Simulation summary

DFT (r2SCAN) predicts that Si7Ge3Sn4 [R3m, No. 160] (ε_biax = +1% in the (10-10) plane) has a density of states within about 0.4 eV of the Fermi level of 0.104 states/eV per atom.
optB88-vdW gives Ta2NbCN2 [Pm] a density of states within about 0.4 eV of the Fermi level of 0.243 states/eV per atom.
DFT (PBEsol) gives LiScZn2O4 [Pmmm] (on the lattice of LiScMn2O4) a density of states within about 0.4 eV of the Fermi level of 0.062 states/eV per atom.
DFT (r2SCAN) gives In5GaSb6 [C2/m, No. 12] (at p = 1 GPa) (remark: doubtful) a density of states within about 0.4 eV of the Fermi level of 0.504 states/eV per atom.
DFT (PBEsol) gives CoAs2 [Pa-3, No. 205] a density of states within about 0.4 eV of the Fermi level of 0.816 states/eV per atom and an energy relative to the P21/c structure of 193.8 meV/atom.
DFT (r2SCAN) gives BiPd [P2_1/c, No. 14] a density of states within about 0.4 eV of the Fermi level of 0.438 states/eV per atom and an energy relative to the Cmc21 structure of -4.73 meV/atom.
DFT (PBEsol) gives Y3Pd4 [R-3] (+4.5% uniaxial strain along [0001]) a density of states within about 0.4 eV of the Fermi level of 0.531 states/eV per atom, an energy relative to the unstrained cell of 11.79 meV/atom and a uniaxial stress, positive in tension of 4.069 GPa.
DFT (PBEsol) gives MgNb2O5 [Cmcm, No. 63] (lattice parameters set to MgTi2O5 values) a density of states within about 0.4 eV of the Fermi level of 0.331 states/eV per atom.
DFT (PBEsol) gives BaEuRu4Al6 [P6/mmm, No. 191] a density of states within about 0.4 eV of the Fermi level of 1.012 states/eV per atom, a spin polarisation near the Fermi level of 32.96 % and a largest spin moment on one atom of 6.502 μB.
vdW-DF2 gives Ba2LaAg3O7 [Pmmm, No. 47] (lattice parameters set to Ba2LaCu3O7 values) (remark: doubtful) a density of states within about 0.4 eV of the Fermi level of 0.183 states/eV per atom.
DFT (PBEsol) gives Ruddlesden-Popper Sr3Mo2O7 a density of states within about 0.4 eV of the Fermi level of 0.351 states/eV per atom.
DFT (PBEsol) predicts that Y4Al4Ge3Si [Amm2] (+3% biaxial strain in the (001) plane) has a density of states within about 0.4 eV of the Fermi level of 0.324 states/eV per atom, an energy relative to the unstrained cell of 18.34 meV/atom and a mean in-plane stress, positive in tension of 4.834 GPa.
revPBE gives TaO2 [Pa-3, No. 205] a density of states within about 0.4 eV of the Fermi level of 0.699 states/eV per atom.
DFT (r2SCAN) gives HfZrTi2Mo2N6 [Pm] (+2% biaxial strain in the (001) plane) a density of states within about 0.4 eV of the Fermi level of 0.302 states/eV per atom, an energy relative to the unstrained cell of 11.64 meV/atom and a mean in-plane stress, positive in tension of 8.758 GPa.
WC predicts that LiNb2O4 [Fd-3m] has a density of states within about 0.4 eV of the Fermi level of 0.415 states/eV per atom.
DFT (r2SCAN) predicts that NiIn2S4 [Fd-3m, No. 227] has a density of states within about 0.4 eV of the Fermi level of 0.397 states/eV per atom, a spin polarisation near the Fermi level of -76.33 % and a largest spin moment on one atom of 1.235 μB.